DFT results

Crystal & Symmetry & System & Functional & Result \\
\hline
ordered Ga0.2Al0.8P0.2As0.8 & #160 & strained +2.25% in shear between [1-100] and [11-20] & HSE06 hybrid DFT & calculated direct band gap 2.212 eV \\
C7H12Cl6N6O6 & #5 & at 1 GPa & HSE06+D3(BJ) & calculated direct band gap 5.546 eV \\
BaZn2Si2O7 & #63 & strained +4.5% in shear between [100] and [001] & SCAN0 & calculated direct band gap 6.396 eV; optical transition energy (median) 14.51 eV \\
PbGe3Si14C2 & Pm & - & HSE06 hybrid DFT & calculated direct band gap 0.341 eV \\
Hg2Pb4SeTe5 & P3m1 & - & HSEsol & calculated direct band gap 0.846 eV \\
ordered Mg0.5Hg0.25Zn0.25Se0.75S0.25 & #8 & - & HSE06 hybrid DFT & calculated direct band gap 2.221 eV; hole effective mass mh* harmonically averaged over directions 0.396 m_0 \\
Lu3BiO6 & R-3 & - & r2SCAN-L & calculated direct band gap 2.894 eV \\
Cd3HgS2Te2 & Pm & - & HSE06 hybrid DFT & calculated direct band gap 0.620 eV \\